## Ni3IrPt2 (space group C2/m)
r²SCAN results
bulk modulus B0: 240 GPa

## LaZr35 intermetallic (space group #187)
r²SCAN results
ΔHf: 0.03 eV/atom

## Ga4SnSb2Te (space group I-42m), (103) surface
r2SCAN+rVV10 results
E_surf: 0.70 J m-2

## BaSiTeSe2 (space group #62)
r²SCAN results
bulk modulus B0: 32 GPa

## AuHg2 intermetallic (space group #194), (10-11) surface plane
r2SCAN+rVV10 results
remark: perhaps lowered by a distortion
E_surf: 0.45 J m-2

## Pd6PtAu2Cd9 intermetallic (space group #65), (313) surface plane
the study of adsorption in HSE06+D4 (starting from r2SCAN's structures) results
H* adsorption energy ΔE_ads (hybrid DFT, HSE06+D4): -0.38 eV
S* adsorption energy ΔE_ads (hybrid DFT, HSE06+D4): -1.04 eV
hydrogen adsorption energy minus sulfur adsorption energy using HSE06 with the D4 dispersion correction: 0.66 eV

## Zn3B7As2N7 (space group P3)
HSE06 results
calculated VBM–CBM gap: 3.51 eV

## potassium indium oxide (KInO2) (space group #166)
HSE06 results
calculated minimum direct energy gap: 3.87 eV
calculated band gap including spin-orbit coupling: 3.73 eV

## Al2TeS4 (space group #124)
r²SCAN results
D_calc: 2.96 g cm⁻³
cohesive energy of the solid: 3.79 eV/atom
D(EF): 0.401 per eV per atom

## iron aluminum antimonide (FeAl3Sb4) (space group #115)
r²SCAN results
rigidity modulus: 24 GPa
Young's modulus: 63 GPa

## cesium dysprosium iridium germanide (CsDyIr4Ge4) (space group #123)
r²SCAN results
⟨γ⟩_Wulff: 0.67 J m-2
area fraction of the dominant facet family in the Wulff shape: 55 %
flatness of the equilibrium crystal habit: 3.19
elongation ratio of the Wulff shape: 1
ECS sphericity: 0.76
formation energy of a 5 nm nanoparticle: -0.441 eV/atom

## NaTi2TaC2O2 (space group R-3m), (01-18) surface
r²SCAN results
E_surf: 1.28 J m-2

## LiLa3SnTe3 (space group Cc), (20-1) surface
r2SCAN+rVV10 results
E_surf: 0.71 J m-2

## zirconium molybdenum carbide (ZrMoC2) (space group #194), (20-23) surface plane
r²SCAN results
E_surf: 2.67 J m-2

## SiOS3 (space group #144)
r2SCAN+rVV10 results
net magnetic moment μ: 0.00 μ_B/atom

## TiGe2O6 (space group #60), F_i center
the study of a defect (r2SCAN, against HSE06's band edges) results
E_form (mid-gap Fermi level, growth conditions favoring the defect): 4.14 eV
interstitial incorporation energy of fluorine from its elemental phase, with the Fermi level at the centre of the band gap: 1.45 eV